Calculated properties

| Formula | System | Theory | Remark | Result |
|---|---|---|---|---|
| TiN (100), bare | reaction [C4H9S]* + WOCl4 → Cl* + [C4H9S]WOCl3* at a full inhibitor layer of butanethiol (bound by BuSH → C4H9S* + ½ H2; 5.6 per nm²), less one molecule per cell,, cell footprint 1.78 nm², gas pressure set to 10 Pa | transition-state theory on r2SCAN+rVV10 | not checked against measurements; from a constrained structure, not a true saddle; other bonds change too; the adsorbed precursor is ionized, so this holds only at about one per cell; the product can fall back, so it assumes a further step that takes 1 s; the reference layer relaxed to a lower form; the top may be a constrained point on the way into the layer; with estimated vibrations | log10 of the net rate per site in s⁻¹, ignoring competing reactions (250 °C) 2.1; log10 of the net rate per site in s⁻¹, ignoring competing reactions (400 °C) -1.4; log10 of the net rate per site in s⁻¹, ignoring competing reactions (550 °C) -3.7 |
| bare Cu(111) surface | reaction Ru(EtCp)2 → Ru(EtCp)* + EtCp* (Ru(EtCp)2 = bis(ethylcyclopentadienyl)ruthenium) at a full inhibitor layer of (dimethylamino)dimethyl(octyl)silane (bound by SiMe2(nOct)(NMe2) → SiC12H28N* + ½ H2; 1.3 per nm²), cell footprint 1.48 nm², gas pressure set to 10 Pa | transition-state theory on rev-vdW-DF2//r2SCAN+rVV10 | not checked against measurements; a surface atom is drawn up, over an unknown barrier; from a constrained structure, not a true saddle; the final products' energy is unknown; with estimated vibrations | log10 of the net rate per site in s⁻¹, ignoring competing reactions (150 °C) -35.5; log10 of the net rate per site in s⁻¹, ignoring competing reactions (250 °C) -28.8; log10 of the net rate per site in s⁻¹, ignoring competing reactions (350 °C) -24.2 |
| bare Ru(0001) surface | reaction Hf(NMe2)4 → Hf(NMe2)3* + NMe2* (Hf(NMe2)4 = tetrakis(dimethylamido)hafnium) at a full inhibitor layer of pentanenitrile (bound by BuCN → C5H8N* + ½ H2; 2.5 per nm²), cell footprint 1.57 nm², gas pressure set to 10 Pa | transition-state theory on r2SCAN+rVV10 | not checked against measurements; an unconfirmed saddle; the inhibitors move aside, over an unknown barrier; the product can fall back, so it assumes a further step that takes 1 s; with estimated vibrations | log10 of the net rate per site in s⁻¹, ignoring competing reactions (150 °C) -20.8; log10 of the net rate per site in s⁻¹, ignoring competing reactions (250 °C) -20.7; log10 of the net rate per site in s⁻¹, ignoring competing reactions (350 °C) -20.6 |
| methylated a-SiO₂ (SiOCH model) with 2.8 Si-CH₃ and 1.4 OH per nm² | reaction O-[C3H9Si]* + TiI4 → O-TiI3* + [C3H9Si]I at a full inhibitor layer of (dimethylamino)trimethylsilane (bound by SiMe3(NMe2) + H* → SiC3H9* + C2H7N; 0.7 per nm²), cell footprint 1.45 nm², gas pressure set to 10 Pa | transition-state theory on optB88-vdW//r2SCAN+rVV10 | not checked against measurements; one patch of a glass that a learned potential made; the slab may have a lower form; with estimated vibrations | log10 of the net rate per site in s⁻¹, ignoring competing reactions (250 °C) -14.1; log10 of the net rate per site in s⁻¹, ignoring competing reactions (400 °C) -11.1; log10 of the net rate per site in s⁻¹, ignoring competing reactions (550 °C) -9.1 |
| wurtzite CoO(0001) with 5.7 bridging OH per nm² (a model of cobalt's native oxide) | reaction [C4H9O3P]* + HfCl4 → Cl* + [C4H9O3P]HfCl3* at a full inhibitor layer of butylphosphonic acid (bound by BuPO3H2 → PC4H10O3* + H*; 2.8 per nm²), less one molecule per cell,, 1.40 nm² cell, gas at 10 Pa | transition-state theory on optB88-vdW//r2SCAN+rVV10 | not checked against measurements; from a constrained structure, not a true saddle; the product can fall back, so it assumes a further step that takes 1 s; this method nearly closes the oxide's gap; with estimated vibrations | log10 of the net rate per site in s⁻¹, ignoring competing reactions (150 °C) -9.0; log10 of the net rate per site in s⁻¹, ignoring competing reactions (250 °C) -7.1; log10 of the net rate per site in s⁻¹, ignoring competing reactions (350 °C) -5.8 |
| amorphous HfO2 with 6.7 OH per nm² | reaction C4H11O3Si* + H2O → Si(nBu)(OH)3 + OH* at a full inhibitor layer of butyltrihydroxysilane (bound by Si(nBu)(OH)3 + OH* → SiC4H11O3* + H2O; 4.2 per nm²), 1.19 nm² cell, gas at 10 Pa | transition-state theory on r2SCAN+rVV10 | this method missed its lab check on layers' densities and losses; a higher saddle may lie on the way; a lower path may exist; one patch of a glass that a learned potential made; the loss may only thin the layer; the reference surface relaxed to a lower form | log10 of the net rate per site in s⁻¹, ignoring competing reactions (150 °C) -5.7; log10 of the net rate per site in s⁻¹, ignoring competing reactions (250 °C) -2.7; log10 of the net rate per site in s⁻¹, ignoring competing reactions (350 °C) -1.3; log10 of the net rate per site in s⁻¹, ignoring competing reactions (450 °C) -1.0 |
| amorphous Al2O3 with 7.2 OH per nm² | reaction C8H17S* + H2 → OctSH + H* at a full inhibitor layer of 1-octanethiol (bound by OctSH + OH* → C8H17S* + H2O; 4.5 per nm²), 1.11 nm² cell, gas at 10 Pa | transition-state theory on rev-vdW-DF2//r2SCAN+rVV10 | r2SCAN+rVV10 missed its lab check on layers' densities and losses; one patch of a glass that a learned potential made; the loss may only thin the layer; the slab has a lower form | log10 of the net rate per site in s⁻¹, ignoring competing reactions (150 °C) -14.2; log10 of the net rate per site in s⁻¹, ignoring competing reactions (250 °C) -11.0; log10 of the net rate per site in s⁻¹, ignoring competing reactions (350 °C) -8.8; log10 of the net rate per site in s⁻¹, ignoring competing reactions (450 °C) -7.3 |
| amorphous Si₃N₄ surface with 4.3 F atoms and 4.3 NH groups per nm² | reaction F* + Hf(MeCp)2Me(OMe) → OMe* + Hf(MeCp)2MeF (Hf(MeCp)2Me(OMe) = methoxo(methyl)bis(methylcyclopentadienyl)hafnium), cell footprint 1.16 nm², gas pressure set to 10 Pa | transition-state theory on ωB97M-V//r2SCAN+rVV10 | r2SCAN+rVV10 missed its lab check on sticking probabilities; a higher saddle may lie on the way; its edge-sharing tetrahedra may be unusually reactive; one patch of a glass that a learned potential made; the slab has a lower form | log10 of the net rate per site in s⁻¹, ignoring competing reactions (150 °C) -4.3; log10 of the net rate per site in s⁻¹, ignoring competing reactions (250 °C) -4.5; log10 of the net rate per site in s⁻¹, ignoring competing reactions (350 °C) -4.5; log10 of the net rate per site in s⁻¹, ignoring competing reactions (450 °C) -4.5 |
| bare W(110) surface | reaction [C2H5S]* + Hf(NMe2)4 → NMe2* + [C2H5S]Hf(NMe2)3 (Hf(NMe2)4 = tetrakis(dimethylamido)hafnium) at a full inhibitor layer of diethyl disulfide (bound by Et2S2 → 2 C2H5S*; 2.7 per nm²), less one molecule per cell,, cell footprint 1.48 nm², gas pressure set to 10 Pa | transition-state theory on rev-vdW-DF2//r2SCAN+rVV10 | not checked against measurements; an unconfirmed saddle; with estimated vibrations | log10 of the net rate per site in s⁻¹, ignoring competing reactions (150 °C) -8.9; log10 of the net rate per site in s⁻¹, ignoring competing reactions (250 °C) -7.6; log10 of the net rate per site in s⁻¹, ignoring competing reactions (350 °C) -7.4 |
| bare Mo(110) | reaction [C4H9S]* + MoO2Br2 → Br* + [C4H9S]MoO2Br* at a full inhibitor layer of butanethiol (bound by BuSH → C4H9S* + ½ H2; 5.9 per nm²), 1.54 nm² cell, gas at 10 Pa | transition-state theory on r2SCAN+rVV10 | not checked against measurements; from a constrained structure, not a true saddle; other bonds change too; the adsorbed precursor is ionized, so this holds only at about one per cell; the top may be a constrained point on the way into the layer; with estimated vibrations | log10 of the net rate per site in s⁻¹, ignoring competing reactions (250 °C) -12.2; log10 of the net rate per site in s⁻¹, ignoring competing reactions (400 °C) -9.7; log10 of the net rate per site in s⁻¹, ignoring competing reactions (550 °C) -8.0 |
| amorphous MoO3 with 4.1 OH per nm² (a model of molybdenum's native oxide) | reaction O-[C4H12NSi]* + Ru(EtCp)2 → O-Ru(EtCp)* + [C4H12NSi]EtCp (Ru(EtCp)2 = bis(ethylcyclopentadienyl)ruthenium) at a full inhibitor layer of bis(dimethylamino)dimethylsilane (bound by SiMe2(NMe2)2 + H* → SiC4H12N* + C2H7N; 2.0 per nm²), less one molecule per cell,, 1.46 nm² cell, gas at 10 Pa | transition-state theory on optB88-vdW//r2SCAN+rVV10 | not checked against measurements; from a constrained structure, not a true saddle; its electronic state is in doubt; one patch of a glass that a learned potential made; the adsorbed precursor is ionized, so this holds only at about one per cell; with estimated vibrations | log10 of the net rate per site in s⁻¹, ignoring competing reactions (150 °C) -27.8; log10 of the net rate per site in s⁻¹, ignoring competing reactions (250 °C) -22.3; log10 of the net rate per site in s⁻¹, ignoring competing reactions (350 °C) -18.8 |
| hydroxylated (0001) surface of hexagonal La₂O₃ with 10.0 OH groups per nm² | reaction O-H* + Ru(tmm)(CO)3 → O-Ru(CO)3(tmm·H)* (Ru(tmm)(CO)3 = tricarbonyl(trimethylenemethane)ruthenium), cell footprint 1.20 nm², gas pressure set to 10 Pa | transition-state theory on HSE06-D3(BJ)//r2SCAN+rVV10 | r2SCAN+rVV10 missed its lab check on sticking probabilities; includes a rearrangement of the surface; the product can fall back, so it assumes a further step that takes 1 s; the saddle may be that of another motion; the slab has a lower form; the surface has many forms, and lower ones may exist; with estimated vibrations | log10 of the net rate per site in s⁻¹, ignoring competing reactions (150 °C) -11.8; log10 of the net rate per site in s⁻¹, ignoring competing reactions (250 °C) -12.5; log10 of the net rate per site in s⁻¹, ignoring competing reactions (350 °C) -12.9; log10 of the net rate per site in s⁻¹, ignoring competing reactions (450 °C) -13.2 |